Simulation summary

formula  symmetry  system  theory  remark  result
monoclinic HfO2  P21/c  vacancy of O next to interstitial H, on the O site with 4 Hf neighbours at a mean 2.20 Å, net spin 0 μB at charge -1 and 1 μB at charge -2  HSE06 hybrid DFT  such energies were too low in their lab check  vertical photoionization energy (electron release from charge -2) 1.05 eV
RuO2  P42/mnm, tetragonal  Ar bound to the O vacancy  r2SCAN meta-GGA  not checked against measurements; run without spin, though r2SCAN would give the crystal moments; the small cell strains the interstitial, raising its energy  log10 of the vacancies per host atom needed to trap half of the Ar (100 °C) -76.3; log10 of the vacancies per host atom needed to trap half of the Ar (400 °C) -42.3; log10 of the vacancies per host atom needed to trap half of the Ar (800 °C) -26.6